Calculations on initially bare Cu(100), after adsorbing 1.0 O per nm² (1.01 nm² cell) with r2SCAN+rVV10 (remark: from a provisional projection) yield an ICOHP_avg,before of retained Cu–Cu back bonds for surface Cu that ends up bonded to 1 added O of -0.91 eV and a post-modification mean ICOHP of surviving Cu-Cu back bonds at surface Cu bonded to 1 added O of -0.79 eV.